First-principles data

According to HSE06 ΔSCF on r2SCAN geometries, an In atom (neighbours O at 2.10, 2.11, 2.13, 2.16 and 2.35 Å; nearest metal Ga at 3.27 Å; 2.56 Å from the defect) at an O vacancy (charge +2; the missing O was bonded to 3 In and 1 Ga; nearest metals In at 2.2 Å, Ga at 2.4 Å, In at 2.4 Å, In at 2.6 Å and Ga at 3.4 Å) in amorphous form of InGaZnO4 (remark: not checked against measurements; a learned potential made the glass; without the cell's charged background, about 0.2 eV higher per unit of positive charge) has a XPS chemical shift ΔEb of the In 3d level relative to its mean in the defect-free film of 0.80 eV.